Compound & Space group & Functional & Result \\
\hline
Y3Mg3RhPdCu & P-6 & r²SCAN & Cu 3d electron count per atom (filled states) 9.8; EF-referenced center of mass of the occupied Cu 3d partial DOS -3.26 eV \\
SrPbMo2O8 & I-4m2 & r²SCAN & O 2p electron count per atom (filled states) 4.8; band center ε_2p − E_VBM of occupied O states -2.02 eV \\
CaNiSnO(PO4)2 & Pnma & r2SCAN+U & Ni 3d electron count per atom (filled states) 8.2; band center ε_3d − E_VBM of occupied Ni states -2.24 eV; Sn 5s electron count per atom (filled states) 0.6; band center ε_5s − E_VBM of occupied Sn states -7.84 eV; Sn 5p electron count per atom (filled states) 0.9; band center ε_5p − E_VBM of occupied Sn states -5.59 eV \\
SrLa3Mn4O12 & Im-3m & r2SCAN+U & La 5d electron count per atom (filled states) 1.1; EF-referenced center of mass of the occupied La 5d partial DOS -4.48 eV; La 4f electron count per atom (filled states) 0.2; EF-referenced center of mass of the occupied La 4f partial DOS -3.49 eV; Mn 3d electron count per atom (filled states) 4.9; EF-referenced center of mass of the occupied Mn 3d partial DOS -4.66 eV \\
Rb3YSb2Se6 & C2/m & r2SCAN+rVV10 & Rb 4p electron count per atom (filled states) 6.0; band center ε_4p − E_VBM of occupied Rb states -11.06 eV; Y 4d electron count per atom (filled states) 1.7; Sb 5s electron count per atom (filled states) 2.0; band center ε_5s − E_VBM of occupied Sb states -7.86 eV; Sb 5p electron count per atom (filled states) 2.3 \\
Ca6MgNi2 & Immm & r²SCAN & Ni 3d electron count per atom (filled states) 9.2; EF-referenced center of mass of the occupied Ni 3d partial DOS -1.41 eV \\
Sc4CBi2 & I4/mmm & r²SCAN & Sc 3d electron count per atom (filled states) 1.9; EF-referenced center of mass of the occupied Sc 3d partial DOS -2.51 eV; C 2p electron count per atom (filled states) 3.5; EF-referenced center of mass of the occupied C 2p partial DOS -3.24 eV; Bi 6s electron count per atom (filled states) 1.7; EF-referenced center of mass of the occupied Bi 6s partial DOS -11.76 eV \\
LuVF6 & C2/m & r2SCAN+U & F 2p electron count per atom (filled states) 5.6; band center ε_2p − E_VBM of occupied F states -4.78 eV \\
Hf2MoGa5 & I4/mmm & r²SCAN & Ga 4p electron count per atom (filled states) 2.1; EF-referenced center of mass of the occupied Ga 4p partial DOS -4.02 eV \\
Sr4RhAg & C2/c & r²SCAN & Rh 4d electron count per atom (filled states) 9.0; EF-referenced center of mass of the occupied Rh 4d partial DOS -1.75 eV; Ag 4d electron count per atom (filled states) 9.9; EF-referenced center of mass of the occupied Ag 4d partial DOS -4.98 eV \\
C11H8Cl2N2OS & P-1 & r2SCAN+rVV10 & C 2p electron count per atom (filled states) 2.6; band center ε_2p − E_VBM of occupied C states -5.07 eV; H 1s electron count per atom (filled states) 0.6; band center ε_1s − E_VBM of occupied H states -6.14 eV; O 2p electron count per atom (filled states) 4.6; band center ε_2p − E_VBM of occupied O states -3.41 eV \\
C6H6CdINO3 & P-1 & r2SCAN+rVV10 & N 2p electron count per atom (filled states) 3.7; band center ε_2p − E_VBM of occupied N states -4.36 eV; H 1s electron count per atom (filled states) 0.6; band center ε_1s − E_VBM of occupied H states -6.10 eV; Cd 4d electron count per atom (filled states) 10; band center ε_4d − E_VBM of occupied Cd states -6.59 eV \\